Crystal & Space group & System & Method & Remark & Result \\
\hline
Al$_7$P$_6$As & R3m, no. 160 & neutral Al monovacancy ($\mathrm{V_{Al}}$) (site 6 of 7), supercell of 56 atoms & DFT (r2SCAN) & doubtful: the moment doesn't fit the electron count, so bands are partly filled on this k-mesh & total spin magnetic moment of the cell 1.222 μ_B; maximum site-projected spin moment 0.389 μ_B \\
CuWO4 & P21/c & (001) surface, 10.5 Å film & hybrid DFT (HSE06) & not the ground state; doubtful: two programs disagree under PBEsol & E$_{surf}$ 0.3 J m-2 \\
PtCu$_2$Al(010) slab & C2/m, no. 12 & 4.2 Å slab & DFT (r2SCAN) & - & mean distance to the closest neighbouring atom 2.523 Å; slab thickness between the outermost nuclei 2.736 Å; minimum distance between any two atoms 2.505 Å \\
Cd$_6$STe$_5$ & P3m1, no. 156 & neutral Cd monovacancy ($\mathrm{V_{Cd}}$) (site 1 of 6), supercell of 36 atoms & DFT (r2SCAN) & - & average displacement of first-nearest-neighbor atoms away from the defect site 0.159 Å; largest displacement of a host atom 0.351 Å \\
InGaP2 & R-3m & neutral P vacancy (next to 1 P), 32-atom cell, from the pure elements & hybrid DFT (HSE06) & - & E$_f$ 1.7 eV \\
Tl$_2$Cr$_2$PbO$_8$ & R-3m, no. 166 & Co substitutional on Cr ($\mathrm{Co_{Cr}}$), 1/4 substitution & hybrid DFT (HSE06) & doubtful: the run may have ended in a false, metastable or unconverged electronic or spin state & calculated largest energy gap near the Fermi level 1.684 eV; total spin magnetic moment of the cell 0.500 μ_B; maximum site-projected spin moment 0.106 μ_B \\
β-HfMo$_2$O$_8$ & C2/c, no. 15 & - & LAK & - & calculated bandgap energy 3.5 eV \\
Pt$_2$B & P6$_3$/mmc, no. 194 & Hf substitutional on Pt ($\mathrm{Hf_{Pt}}$), dopant: Hf, 25% & hybrid DFT (HSE06) & - & DOS near E$_F$ (about ±0.4 eV) 0.485 states/eV per atom \\
TiAl6 & C2/m & neutral Al vacancy (next to 12 Al), 56-atom cell, Ti-rich & DFT (r2SCAN) & - & E$_f$ 0.7 eV \\
SrCuBi & R3m, no. 160 & - & DFT-PBEsol & - & DOS near E$_F$ (about ±0.4 eV) 0.215 states/eV per atom \\
Ga$_2$Al$_2$PAs$_3$ & Pmm2, no. 25 & neutral H interstitial ($\mathrm{H_{i}}$), supercell of 32 atoms & hybrid DFT (HSE06) & doubtful & total spin magnetic moment of the cell 0.500 μ_B; maximum site-projected spin moment 0.049 μ_B \\
InGaAl3P5 & Imm2 & (100) surface, 7.8 Å film & hybrid DFT (HSE06) & - & valence band maximum below the vacuum level 6.0 eV \\
GeSbTe$_3$ & P2$_1$/m, no. 11 & - & r²SCAN+rVV10 & - & formation energy per atom -0.1 eV per atom \\
TiPo(10-10) slab & P6$_3$/mmc, no. 194 & 6.4 Å slab & DFT (r2SCAN) & - & E$_{surf}$ 0.0 J m-2 \\
Zr$_3$MoSi$_2$ & Pmc2$_1$, no. 26 & neutral Si monovacancy ($\mathrm{V_{Si}}$) (9-fold site), supercell of 24 atoms & v2-sregTM & - & DOS near E$_F$ (about ±0.4 eV) 0.827 states/eV per atom \\
Al$_4$Ir$_2$CoNi & C2/m, no. 12 & - & hybrid DFT (HSE06) & - & DOS near E$_F$ (about ±0.4 eV) 0.175 states/eV per atom \\